Calculated properties

compound  space group  system  functional  remark  result  experiment
GeSi4Sn  Imm2  (1 0 0)-oriented surface, 8.1 Å film with H-terminated surfaces  HSE06@PBE  -  computed minimum vertical band gap 1.575 eV  -
HfSi2Ti  Pmc2_1  Ti-site Ag, 1-in-8 replacement  r2SCAN+rVV10  doubtful: it includes the strain energy of another functional's geometry  substitutional energy 3.4 eV  -
Na2TaNbO6  P4/m  -  LDA  -  mean atomic volume 12 Å³/atom  -
La3O4Zn  P-43m  -  r²SCAN  -  ρ 5.037 g/cm^3; mean nearest-neighbor separation 2.404 angstrom; a 5.646 angstrom; Zn–neighbour distance averaged over the 4 closest atoms 2.893 angstrom; La–neighbour distance averaged over the 4 closest atoms 2.334 angstrom  -
Al2NiPt  Pmmm  (1 1 0)-oriented surface, 6.4-Å-thick slab  GGA-PBE  -  mean nearest-neighbor separation 2.527 angstrom; film thickness measured between the outermost atomic centers 4.380 angstrom; shortest interatomic contact 2.430 angstrom  -
MgCdS2  P3m1  (11-20) surface, 8.2 Å film  WC  -  computed minimum vertical band gap 2.427 eV  -
GeSiW  I4mm  (1 1 0)-oriented surface, 4.6-Å-thick slab  PET-MAD-S 1.6 (machine-learned potential)  -  specific surface energy 1.9 J m-2  -
CHfNNb  P4/mmm  neutral N monovacancy, 32-atom supercell, +1.5% in-plane biaxial strain, (001)-oriented in the ordered crystal's frame  AM05  -  DOS within ~0.4 eV of E_F 0.360 states/eV per atom  -
TaC  I4/mmm  B substituting for C, under -1.6% of biaxial strain in the (001) plane, 1 in 16  GGA-PBE  -  DOS within ~0.4 eV of E_F 0.315 states/eV per atom  -
W2Pt4NiSi5  Pm  -  r²SCAN  -  computed VBM–CBM gap 0.0 eV  -
CsMn2P2  I4/mmm  Cs-site K, 1-in-5 replacement  SevenNet-0 (machine-learned potential)  -  substitutional energy 0.0 eV  -
Al2Co  I4/mmm  (0 0 1)-oriented surface, 16.6-Å-thick slab  GGA-PBEsol  -  E_vac − E_F 3.1 eV  -
lanthanum lutetium oxide  P2_1/m  -  GGA-PBE  -  frequency of the lowest Γ-point optical mode (negative values denote imaginary frequencies) 78.26 1/cm  -
cubic boron antimonide  -  (1 1 0)-oriented surface, 7.5-Å-thick slab  RPBE  -  IP 4.7 eV  -
CoFe2Mn  P4/mmm  (1 1 0)-oriented surface, 3.9-Å-thick slab  r²SCAN  -  magnetization M 2.8 μB/atom  -
MoSi6W2  C222  (0 0 1)-oriented surface, 6.6-Å-thick slab  r²SCAN  -  specific surface energy 2.2 J m-2  -
AuPtSn8  C222  (0 1 0)-oriented surface, 11.8-Å-thick slab  GGA-PBE  -  mean nearest-neighbor separation 2.811 angstrom; film thickness measured between the outermost atomic centers 8.702 angstrom; shortest interatomic contact 2.760 angstrom  -
strontium dihydride  -  (111) film, ~10 Å thick  HSE06  -  computed VBM–CBM gap 2.6 eV  -
In2N5Sc2Y  R3m  -  r²SCAN  -  a 3.301 angstrom; lattice constant c 39.99 angstrom  -
PbMoO4  C2/c  -  GGA-PBE  -  computed max. energy gap near E_F 2.516 eV; computed E_gap (HOMO-LUMO) 2.516 eV  -
MoSTe3W  P3m1  S-site I, 1-in-4 replacement  LDA  doubtful: it includes the strain energy of another functional's geometry  substitutional energy 1.1 eV  -
C3Hf2N3Zr4  C2/m  (1 0 0)-oriented surface, 9.8-Å-thick slab  GGA-PBE  -  E_vac − E_F 3.2 eV  -
C14 Os2Zr  -  (10-10)-oriented surface, 9.0-Å-thick slab  PET-OMat-S (machine-learned potential)  -  specific surface energy 2.5 J m-2  -
InRbTe2  -  (101) film, approximately 8 Å thick, with Au on the outermost Rb sites  rVV10  -  IP 5.3 eV  -
α-dibismuth triselenide  -  sheet, thickness of 3 layers  GLLB-SC  doubtful  directional harmonic mean hole mass ⟨1/m_h*⟩⁻¹ 0.486 m₀  -
InGa2As2Sb  P3m1  (11-20) surface, 6.3 Å film  LDA  -  IP 4.9 eV  -
IrMoO5  Pm  -  GGA-PBEsol  -  DOS within ~0.4 eV of E_F 0.311 states/eV per atom  -
AlN4Sc3  C2/m  (0 1 0)-oriented surface, 4.7-Å-thick slab  r²SCAN  -  IP 3.7 eV  -
TiCrTa2O8  Imm2  -  r²SCAN  -  computed VBM–CBM gap 0.3 eV  -
AlGaSb2  P-4m2  -  GGA-PBE  -  a 4.401 angstrom; lattice constant c 6.221 angstrom  -
Cd2SSe  P3m1  Se-site As (site 1 of 3), 1-in-9 replacement  GGA-PBEsol  doubtful: the moment doesn't fit the electron count, so bands are partly filled on this k-mesh  computed E_gap (HOMO-LUMO) 0.000 eV  -
tin(II) oxide  Pmn2_1  sheet, thickness of 2 layers  PBEsol+D3  -  electron affinity (EA) 3.1 eV  SnO (P4/nmm): electron affinity = 3.8 eV (printed film about 4 nm thick, UPS)